## cubic Ba₂HfO₆Ti (Fm-3m, no. 225)
revTPSS results
remark: doubtful: it includes the strain energy of another functional's geometry
ΔEf: -3.3 eV/atom

## fcc Ag
DFT-r2SCAN results
N(E) within ~0.2 eV of EF: 0.258 states/eV per atom
average electron speed at the Fermi level: 14.70 10⁵ m/s
Hill shear modulus: 30.90 GPa
Hill-averaged Young's modulus: 84.34 GPa
Hill-averaged Poisson ratio: 0.365
longitudinal wave velocity of the polycrystalline aggregate: 3.746 km/s
experiment: shear modulus = 30 GPa (polycrystal, annealed, commercial purity), Young's modulus = 81 GPa (fcc, 293 K), Poisson's ratio = 0.367 (fcc), longitudinal speed of sound = 3704 m/s (293 K)